crystal & symmetry & system & method & remark & result \\
\hline
IrMnLaP$_{2}$ & F222 & - & DFT (r2SCAN) & doubtful: it includes the strain energy of another functional's geometry & formation enthalpy -1.0 eV atom⁻¹ \\
RuGaF6 & R-3 & - & PBEsol+SOC & - & total magnetic moment per atom 0.1 Bohr magnetons per atom \\
CdHg3Zn4Te8 & P3m1 & - & SevenNet-0 (machine-learned potential) & - & lowest zone-centre optic mode frequency (negative when imaginary) 12.58 cm^-1 \\
GaCo$_{3}$ & Fm-3m & - & BEEF-vdW & - & formation enthalpy -0.1 eV atom⁻¹ \\
FeCr$_{3}$Ta$_{2}$ & R-3m & - & optPBE-vdW & - & total magnetic moment per atom 0.2 Bohr magnetons per atom \\
OsY$_{6}$O$_{12}$ & R-3 & - & MACE-MPA-0 (machine-learned potential) & - & volume per atom 14 Å³ per atom \\
SnSeTe & C2/m & +0.5% biaxial strain in the (100) plane & DFT-PBEsol & - & a-axis length 12.99 angstrom; b lattice parameter 4.079 angstrom; c lattice constant 7.120 angstrom; density 6.562 g/cc; average nearest-neighbor distance ⟨d$_{NN}$⟩ 2.852 angstrom; d$_{min}$(Te–first shell) 2.965 angstrom \\
ordered Cs$_{0.5}$Rb$_{0.5}$O & C2/c & - & SevenNet-l3i5 (machine-learned potential) & - & volume per atom 25 Å³ per atom \\
YSc3In2N6 & Amm2 & -3.6% biaxial strain in the (001) plane & DFT-PBEsol & - & strain energy per atom 37.19 meV/atom; average in-plane stress (tensile positive) -13.44 GPa \\
BiKBaTe$_{3}$ & P2$_{1}$/m & - & DFT-PBEsol & - & harmonic average of the effective mass of holes over crystal directions 0.951 m0 \\
Ge$_{2}$Sb$_{4}$SeTe$_{7}$ & Pm & +1.12% shear strain between [010] and [001] & GW (G₀W₀@HSE06) & doubtful & calculated bandgap energy 0.5 eV \\
ZrTa3Pt2Ge4 & Cm & - & DFT-PBEsol & - & average DOS within approximately ±0.2 eV of the Fermi level 0.380 states/eV per atom \\